Simulation summary

K2LiFeCl6 (space group Fm-3m) was studied in r2SCAN+U, where its net magnetization equals 0.00 μB/atom.

Within r2SCAN+rVV10, KNb(AsO4)2 (space group C2/c) is found to have a net magnetization of 0.00 μB/atom.

Within r2SCAN+rVV10, AgBiTe2 (space group P63mc) (no spin) is found to have a calculated minimum direct band gap of 0.90 eV. In experiments on AgBiTe2 (rocksalt (B1), Fm-3m), the band gap is 0.3 eV.

LuY2H4 (space group R-3m) was studied in DFT (r2SCAN), where its maximum local moment m_max equals 0.05 μ_B, its net magnetization equals 0.05 T, its absolute spin polarisation at the Fermi level equals 10 % and its energetic preference for ferromagnetism over the lowest-lying alternative ordering equals 10 meV per magnetic atom.